{"compound": "N occupying the oxygen site in amorphous 4:1:1 In-Ga-Zn oxide", "system": "mean over sites", "method": "HSE06", "remark": "a learned potential made the glass; not checked against measurements, and a related check on crystals missed; a single hole may be bound too weakly", "transition level below conduction band (+1/0) [eV]": 0.52, "transition level below conduction band (0/-1) [eV]": 0.41, "transition level above valence band (+1/0) [eV]": 1.69, "transition level above valence band (0/-1) [eV]": 1.81}
{"compound": "AlN glass", "system": "reaction Al-N + HCl → Al-Cl + H-N of one molecule with one Al-N bond, at one 1.86 Å bond picked for a low transition state and for a low product, with the attacked Al bonded to 4 N, and the leaving N to 4 Al at angles of 86°, 107° and 162° to the bond", "method": "rev-vdW-DF2 on r2SCAN+rVV10 geometries", "remark": "the same calculation in r2SCAN+rVV10 missed its lab check on reaction energies; a learned potential made the glass; other bonds change too; the search is unsure in glasses with a metal; the molecule falls apart with no barrier; the attacked bond doesn't fully break", "reaction energy (from the free gas and the empty glass, negative if favourable) [eV]": -0.61}